Q: What does HSE06 give for MnN₈ThU₃ [I4mm, no. 107]?
A: The theoretical VBM–CBM gap is 0.7 eV.

Task: estimate the r²SCAN result for Eu2B2O5 [P21/c].
Answer: shear modulus μ 29 GPa and Young's modulus 79 GPa